rev-vdW-DF2 gives the band of the Si-H stretch of SiH bonded to three Si (2 modes per cell) at the reacting site after the step H* + H* → H2(g) (with one atom from each of two neighbouring top atoms that aren't dimerised (SiH-H and SiH-H); each site atom also has an outer H) on Si(001)(2×1)-H (cell area 2.4 nm²) (remark: the product may have lower forms) an average length of the bonds undergoing the stretching vibration of 1.505 Å.
r²SCAN+rVV10 predicts that the band of the symmetric C-H stretch of CH2 bonded to C and Si (one mode per cell) at the reacting site after the step O-H* + Si(nPr)(OMe)3 → O-Si(nPr)(OMe)2* + MeOH on amorphous SiO2 with a surface OH density of 4.1 nm⁻² (cell area 1.5 nm²) (remark: one small patch, and a learned potential made the glass; the product may have lower forms) has an average length of the bonds undergoing the stretching vibration of 1.099 Å and a Cartesian interatomic force constant along the bond of 28.7 eV/Å².